Q: What does r2SCAN give for Ta4AlC2 [Cmcm]?
A: The absorption of a small sphere in water (400 to 700 nm) is 13 μm²/μm³ and the absorption of a small sphere in water (700 to 1350 nm) is 5.1 μm²/μm³.

Task: estimate the r2SCAN result for triclinic platinum monoboride [P$\bar{1}$, No. 2].
Answer: absorption of a small sphere in water (400 to 700 nm) 9.5 μm²/μm³ and absorption of a small sphere in water (700 to 1350 nm) 8.3 μm²/μm³

Task: estimate the r2SCAN result for Mg3AuGa3 [C2/m].
Answer: absorption of a small sphere in water (400 to 700 nm) 11 μm²/μm³ and absorption of a small sphere in water (700 to 1350 nm) 3.7 μm²/μm³

Q: What does r2SCAN give for monoclinic Mg$_2$Ag$_4$Zn$_3$ [C2/m, No. 12]?
A: The absorption of a small sphere in water (400 to 700 nm) is 16 μm²/μm³ and the absorption of a small sphere in water (700 to 1350 nm) is 2.4 μm²/μm³.

Task: estimate the r²SCAN+rVV10 result for FrKTe4 [P4/mmm].
Answer: absorption of a small sphere in water (400 to 700 nm) 31 μm²/μm³ and absorption of a small sphere in water (700 to 1350 nm) 0.40 μm²/μm³

Q: What does r2SCAN give for trigonal BaCaZn$_2$In$_2$ [P$\bar{3}$m1, No. 164]?
A: The absorption of a small sphere in water (400 to 700 nm) is 19 μm²/μm³ and the absorption of a small sphere in water (700 to 1350 nm) is 4.9 μm²/μm³.

Q: What does r2SCAN give for hexagonal Sc$_6$NiAl$_2$ [P$\bar{6}$2m, No. 189]?
A: The absorption of a small sphere in water (400 to 700 nm) is 20 μm²/μm³ and the absorption of a small sphere in water (700 to 1350 nm) is 6.3 μm²/μm³.

Q: What does r2SCAN give for orthorhombic VFeIrPt [Pmmm, No. 47]?
A: The absorption of a small sphere in water (400 to 700 nm) is 7.3 μm²/μm³ and the absorption of a small sphere in water (700 to 1350 nm) is 2.8 μm²/μm³.